First-principles data

Mg<sub>2</sub>Hg<sub>2</sub>S<sub>3</sub>Se(11-20) slab (R3m), film 4.2 angstroms in thickness by r²SCAN -> ionization energy 6.3 eV
GeSi<sub>3</sub>(110) slab (Cmcm), 19.0 Å thick hydrogen-passivated film by HSE06@PBE -> ionization energy 4.9 eV
WZ AlAs(11-20) slab, film 16.2 angstroms in thickness by PBE0@PBE -> ionization energy 6.1 eV [experiment: AlAs (F-43m): ionisation energy 6 eV]
zinc blende GaSb(110) slab (F-43m), film 17.1 angstroms in thickness by HSE -> ionization energy 4.8 eV [experiment: ionisation energy 4.76 eV (single crystal, (110) face, photoelectric threshold)]
BiYO<sub>2</sub>Te(100) slab (I4mm), film 7.8 angstroms in thickness by LDA -> ionization energy 4.1 eV
Ga<sub>2</sub>AlSb<sub>3</sub>(11-20) slab (P3m1), film 8.8 angstroms in thickness by LDA -> ionization energy 4.7 eV
Mg4CdSe5 (R3m), (11-20) surface, 6.4 Å film by GGA-PBE -> ionization energy 5.9 eV
GeBi<sub>2</sub>Te<sub>4</sub> (R-3m), 2D form, 1 ML by rVV10 -> ionization energy 5.4 eV
In<sub>3</sub>Se<sub>2</sub>S (Cm), 2D form, 2-layer slab by PBEsol+D3 -> ionization energy 5.7 eV
AlSb (F-43m), (110) surface, 6.6 Å film by PW91 -> ionization energy 4.9 eV [experiment: ionisation energy 5.22 eV (single crystal, (110) face, 2e+17 carriers per cm³, 300 K, p-type, photoemission threshold)]
CsRbFCl (P4mm), (110) surface, 6.3 Å film by LDA -> ionization energy 5.9 eV
ZnCdSe2 (R3m), (11-20) surface, 8.3 Å film by HSE06@PBE -> ionization energy 6.3 eV
ReSSe (P-1), sheet, 1 layer by PBE+D3(BJ) -> ionization energy 5.3 eV
beta-Si<sub>3</sub>N<sub>4</sub>(0001) slab (P6<sub>3</sub>/m), film 7.3 angstroms in thickness by r²SCAN -> ionization energy 6.0 eV
zinc-blende AlP (F-43m), (110) surface, 15.5 Å film by LDA -> ionization energy 5.9 eV
Bi<sub>4</sub>Sb<sub>2</sub>Te<sub>4</sub>S<sub>5</sub>, 2D form by HSEsol -> ionization energy 5.8 eV
SiO<sub>2</sub>, (001) surface slab, thickness t ≈ 9 Å by PBEsol+D3(BJ) -> ionization energy 7.9 eV
HfO2 (P42/nmc), (100) surface, 19.5 Å film by HSE06@PBE -> ionization energy 6.7 eV
CdHgS2 (P3m1), (11-20) surface, 4.2 Å film by LDA -> ionization energy 6.2 eV
MoO<sub>2</sub>Br<sub>2</sub> (Cc), 2D form, 1 ML by LDA -> ionization energy 6.8 eV
1T-HfS<sub>2</sub>, 2D form, 2-layer slab by optB86b-vdW -> ionization energy 6.5 eV
γ-InSe (R3m), 2D form, 1 ML by PBE+D3(BJ) -> ionization energy 6.0 eV
ilmenite-type ZnTiO<sub>3</sub>(0001) slab, film 9.2 angstroms in thickness by PW91 -> ionization energy 6.5 eV
Ga8Te3SeS4, sheet by GGA-PBEsol (remark: doubtful) -> ionization energy 5.6 eV